{"compound": "SrCaGaSbO6", "space_group": "#82", "method": "PBEsol", "cell volume per atom [Å³/atom]": 11.8}
{"compound": "AgScSe2", "space_group": "I-42d", "method": "HSE06", "computed band gap [eV]": 2.62}
{"compound": "NbWRu6Si4", "space_group": "I4/mmm", "method": "HSE06", "computed band gap [eV]": 0.00}
{"compound": "HfTaAu", "space_group": "#129", "method": "MACE-MPA-0 (machine-learned potential)", "shear modulus (VRH average) [GPa]": 60.03, "Hill Young's modulus EH [GPa]": 161.1, "elastic stiffness constant C11 [GPa]": 205.6, "elastic stiffness constant C12 [GPa]": 145.1, "elastic stiffness constant C13 [GPa]": 144.5, "elastic stiffness constant C33 [GPa]": 256.3}
{"compound": "Cu3Co4Ge2", "space_group": "#164", "method": "PBEsol", "remark": "without LO-TO splitting", "maximum zone-center phonon frequency (no LO-TO splitting) [cm^-1]": 274}
{"compound": "Hf6MoWCo4", "space_group": "#139", "method": "r²SCAN", "ρ_calc [g/cm³]": 13.41, "average nearest-neighbor distance ⟨dNN⟩ [Å]": 2.751, "lattice parameter a [Å]": 4.540, "lattice constant c [Å]": 19.05, "Hf-site bond distance averaged over the first neighbor shell [Å]": 2.747}
{"compound": "NbAuAl", "space_group": "I4mm", "method": "r²SCAN", "bulk resistivity at room temperature [μΩ-cm]": 38.6}
{"compound": "CdMgZn3STe4", "space_group": "#8", "method": "PBEsol", "cell volume per atom [Å³/atom]": 28.1}
{"compound": "CaY2P", "space_group": "#166", "method": "MACE-MPA-0 (machine-learned potential)", "bulk modulus [GPa]": 35}
{"compound": "Fr3TeS", "space_group": "#174", "method": "PBEsol", "enthalpy of formation [eV atom⁻¹]": -0.94}
{"compound": "ThTlInF6", "space_group": "#174", "method": "r²SCAN", "enthalpy of formation [eV atom⁻¹]": -3.29}
{"compound": "KRbLaYTe3S", "space_group": "#6", "method": "PBEsol", "enthalpy of formation [eV atom⁻¹]": -1.53}